DFT results

HSE predicts that a neutral Mn vacancy in MgMnC2O6 (space group R-3) (40-atom cell) has a theoretical width of the largest electronic gap close to E_F of 1.828 eV, a theoretical HOMO-LUMO gap of 0.975 eV, a total spin magnetic moment of the cell of 13 μB and a highest spin moment of any atom of 4.458 μB.